Compound; Space group; Case; Theory; IP [eV]; measured
alpha-quartz GeO2; P3121; (0001) surface, 13.4 Å film; DFT (PBE); 8.34; -
baddeleyite-type titanium dioxide; -; (100)-oriented surface, t_film = 14.1 Å; r2SCAN meta-GGA; 7.92; TiO2 (anatase, I41/amd): ionisation energy = 7.3 eV (valence band maximum relative to vacuum)
rhombohedral ScInO3; R-3; (0001)-oriented surface, t_film = 4.8 Å; DFT-LDA; 5.82; -
YScInN3; Imm2; (010) surface, 9.5 Å film; DFT (PBE); 3.88; -